Simulation summary

We ran WC on Ca2BiI in P4/mmm and found that its elastic tensor component C33 is 105.9 GPa, its elastic tensor component C44 is 11.91 GPa, its VRH Poisson's ratio is 0.275, its longitudinal wave velocity of the polycrystalline aggregate is 3.334 km s⁻¹, its polycrystalline transverse sound velocity is 1.859 km s⁻¹ and its Debye temperature Θ_D from the average sound velocity is 192.2 K.

When O6SbSrV in P-1 (P-1 order with 67% unlike pairs) is calculated with revTPSS (remark: doubtful: it includes the strain energy of another functional's geometry), the ΔE_f is -2.14 eV atom⁻¹.

When AlHfPd6 in Amm2 is calculated with PET-MAD-S 1.6 (machine-learned potential), the ΔE_f is -0.77 eV atom⁻¹.

When Fe2Pd3Pt2Ni in Amm2 (-4.5% uniaxial strain along [010]) is calculated with MACE-MPA-0 (machine-learned potential), the ΔE vs. the undeformed cell is 25.19 meV/atom and the uniaxial normal stress (compression negative) is -13.69 GPa.

We ran HSE06 hybrid DFT on Ag3P11 in Cm (at 4.5 GPa) and found that its longest Ag–neighbour distance in the first coordination sphere is 2.555 angstrom and its change in cell volume is -6.674 %.

We ran HSE06 hybrid DFT on Al2AsIn3N4 in Imm2 (-0.8% biaxial strain in the (001) plane) and found that its computed electronic band gap is 0.00 eV.

We ran DFT (PBEsol) on PbCdSe2 in C2/m and found that its ΔE_f is -0.49 eV atom⁻¹.

We ran WC on Cu2GeS4Sr in I-42m and found that its computed lowest direct bandgap is 1.072 eV.

We ran r2SCAN meta-GGA on As2Ga5P3 in C2 and found that its V/N is 21.2 A^3/atom.

We ran DFT (PBEsol) on antifluorite dimagnesium silicide (+0.8% uniaxial strain along [111]) and found that its wavenumber of the lowest-lying optical phonon at the Brillouin zone centre (negative if imaginary) is 258.1 cm⁻¹.

When I2Br in C2 (-1% uniaxial strain along [100]) is calculated with rev-vdW-DF2, the orientationally averaged effective hole mass (harmonic average) is 0.811 m_0, the ΔE vs. the undeformed cell is 0.167 meV/atom and the uniaxial normal stress (compression negative) is -0.089 GPa.

We ran optPBE-vdW on FeNi2 in P2/m and found that its DOS within ~0.2 eV of E_F is 0.912 states/eV per atom, its spin polarization near E_F is -62.46 % and its largest local spin magnetic moment μ_spin is 2.571 μ_B.

We ran MACE-MPA-0 (machine-learned potential) on Ag3AuTi3 in Cmcm (Cmcm order with 56% unlike pairs) and found that its V/N is 17.3 A^3/atom.

We ran r2SCAN meta-GGA on Bi2O6Te in Cmce (at 6 GPa) and found that its longest Te–neighbour distance in the first coordination sphere is 1.933 angstrom and its change in cell volume is -4.482 %.

We ran MACE-MPA-0 (machine-learned potential) on CoIr4Mo3 in Cmm2 and found that its ΔE_f is -0.09 eV atom⁻¹.

When C6H12N2S4 in P-1 (at 1 GPa) is calculated with rVV10 (remark: without LO-TO splitting), the highest Γ-point phonon frequency is 3127 cm⁻¹.